{"compound": "ordered GaAs0.5P0.5", "space_group": "Cm", "system": "(010) facet, 11.7 Å film", "method": "DFT-PBEsol", "electron affinity (EA) [eV]": 4.0}
{"compound": "B1 LiF", "system": "(001) facet, 4.0 Å film", "method": "PBE+D3(BJ)", "remark": "doubtful: it includes the strain energy of another functional's geometry", "specific surface energy [J/m2]": 0.6, "experiment": "LiF (Fm-3m): surface energy 0.34 J/m² (single crystal)"}
{"compound": "TaNbC2", "space_group": "P-6m2", "method": "DFT-r2SCAN", "atomic volume [Å³/atom]": 12}
{"compound": "1T-TiSe2", "system": "neutral Se-site vacancy (V_Se), 27-atom cell", "method": "PBE+D3(BJ)", "mean radial displacement of the defect's first coordination shell (positive outward) [Å]": 0.284, "largest atomic shift in the host crystal [Å]": 0.286}
{"compound": "CdO", "system": "(110)-oriented slab, about 14 Å thick", "method": "DFT (LDA)", "IP [eV]": 6.1}
{"compound": "W2MoSi6", "space_group": "I4/mmm", "method": "PET-OMat-S (machine-learned potential)", "atomic volume [Å³/atom]": 14}
{"compound": "rosiaite (PbSb2O6)", "method": "DFT-PBEsol", "C44 [GPa]": 40.48, "VRH Poisson's ratio": 0.305, "longitudinal wave velocity of the polycrystalline aggregate [km/s]": 4.879, "speed of sound (shear waves, polycrystal) [km/s]": 2.586, "θ_D from the mean sound velocity [K]": 351.3}
{"compound": "wurtzite AlAs", "system": "(11-20) facet, 16.0 Å film", "method": "WC", "electron affinity (EA) [eV]": 3.8, "experiment": "AlAs (F-43m): electron affinity 3.5 eV (approximate value)"}
{"compound": "Ga2AsSb", "space_group": "P3m1", "system": "(11-20) surface, 6.3 Å film", "method": "DFT-r2SCAN", "calculated E_gap [eV]": 0.7, "experiment": "bulk GaAs0.5Sb0.5 (alloy, F-43m): band gap 0.81 eV"}
{"compound": "maldonite (Au2Bi)", "system": "Sb substituting for Bi (Sb_Bi), 1 in 8", "method": "DFT-r2SCAN", "remark": "doubtful: it includes the strain energy of another functional's geometry", "energy of substitution [eV]": 0.4}
{"compound": "ZnSiN2", "space_group": "R-3m", "system": "(11-20) facet, 7.1 Å film", "method": "DFT-PBEsol", "calculated E_gap [eV]": 0.2}
{"compound": "Sc2Ni2Sn", "space_group": "P4/mbm", "system": "(100) surface, 10.5 Å film", "method": "DFT (LDA)", "WF [eV]": 3.5}
{"compound": "Nb2W2SSe7", "space_group": "P3m1", "system": "neutral Se vacancy (site 4 of 7), 48-atom cell, from the pure elements", "method": "PBE+D3(BJ)", "E_f [eV]": 2.5}
{"compound": "SiGe4C7", "space_group": "Cm", "method": "PET-MAD-S 1.6 (machine-learned potential)", "θ_D from the mean sound velocity [K]": 524.2}
{"compound": "BaNa9", "space_group": "P-6m2", "method": "DFT-PBE", "DOS within ~0.2 eV of E_F [states/eV per atom]": 0.619}
{"compound": "AlIn2As3", "space_group": "Cmc2_1", "method": "DFT (LDA)", "remark": "doubtful: it includes the strain energy of another functional's geometry", "mixing enthalpy with respect to P3m1 InAs and P3m1 AlAs [meV per atom]": -0.873}
{"compound": "TlAlSSe", "space_group": "R3m", "system": "neutral Se-site vacancy (V_Se), 28-atom cell, from the pure elements", "method": "SCAN", "remark": "doubtful: it includes the strain energy of another functional's geometry", "E_f [eV]": 1.8}
{"compound": "SnGeSi4", "space_group": "P2_1", "system": "neutral Si-site vacancy (V_Si) (next to 2 Ge and 2 Sn), 24-atom cell, from the pure elements", "method": "DFT (LDA)", "remark": "doubtful: it relaxed to a cell whose proportions differ from the given one's by over 8%", "E_f [eV]": 1.8}
{"compound": "rocksalt NbC", "space_group": "Fm-3m", "system": "(001) facet, 11.1 Å film", "method": "DFT-PBEsol", "specific surface energy [J/m2]": 1.7, "experiment": "NbC (Fm-3m): mean surface energy 2.35 J/m²"}
{"compound": "ordered Hf0.5Zr0.5O2", "space_group": "Pmmn", "system": "(010) facet, 3.6 Å film", "method": "PBE0@PBE", "calculated min. direct gap [eV]": 6.299}
{"compound": "In2CS", "space_group": "R3m", "system": "(11-20) surface, 3.8 Å film", "method": "DFT-PBE", "average nearest-neighbor distance ⟨d_NN⟩ [Å]": 2.234, "vertical distance between the film's topmost and bottommost nuclei [Å]": 2.210, "closest atom–atom distance [Å]": 2.140}
{"compound": "β-Si3N4", "space_group": "P63/m", "system": "C substituting for N (site 1 of 2), 1 in 24", "method": "DFT-PBE", "remark": "doubtful: it includes the strain energy of another functional's geometry", "energy of substitution [eV]": 3.2}
{"compound": "L10 PdAu", "space_group": "P4/mmm", "system": "(110) facet, 8.0 Å film", "method": "DFT-PBEsol", "average nearest-neighbor distance ⟨d_NN⟩ [Å]": 2.787, "vertical distance between the film's topmost and bottommost nuclei [Å]": 6.041, "closest atom–atom distance [Å]": 2.773}
{"compound": "ordered Si0.5Ge0.5", "space_group": "Pmma", "method": "DFT-PBE", "atomic volume [Å³/atom]": 22}
{"compound": "Fe2PdPtNi4", "space_group": "Pmm2", "method": "PET-OMat-S (machine-learned potential)", "atomic volume [Å³/atom]": 12}
{"compound": "LiSbTe2", "space_group": "P-3m1", "system": "(11-20) facet, 6.4 Å film", "method": "PET-MAD-S 1.6 (machine-learned potential)", "specific surface energy [J/m2]": 0.5}
{"compound": "geikielite (MgTiO3)", "space_group": "R-3", "system": "(0001) surface, 9.2 Å film", "method": "PBE+U", "electron affinity (EA) [eV]": 1.6}
{"compound": "LiZn", "system": "(111)-oriented slab, about 14 Å thick, with Mg for the outermost Li", "method": "DFT-PBEsol", "WF [eV]": 3.2}
{"compound": "sinoite (Si2N2O)", "system": "(110) facet, 9.4 Å film", "method": "HSE06@PBE", "IP [eV]": 7.7}
{"compound": "SnSiO4", "space_group": "I-4", "system": "Bi substituting for Si, 1 in 5", "method": "HSE06@PBE", "calculated largest energy gap near the Fermi level [eV]": 2.010, "calculated E_LUMO − E_HOMO [eV]": 1.242, "net spin magnetic moment per cell [μ_B]": 1, "highest spin moment of any atom [μ_B]": 0.117}
{"compound": "rocksalt InN", "space_group": "Fm-3m", "system": "(001) facet, 4.7 Å film", "method": "DFT-r2SCAN", "specific surface energy [J/m2]": 1.0}
{"compound": "Sr2F3Cl", "space_group": "R3m", "system": "(11-20) facet, 8.3 Å film", "method": "PBE0@PBE", "calculated E_gap [eV]": 7.1}